{"formula": "C diffusion along the Σ3 (111)[1-10] symmetric tilt grain boundary in fcc Cu", "xc": "PBEsol", "remark": "the same calculation in r2SCAN missed its lab check", "migration barrier of the interstitial C (along [1-10]) [eV]": 1.01, "migration barrier of the interstitial C (along [11-2]) [eV]": 1.01}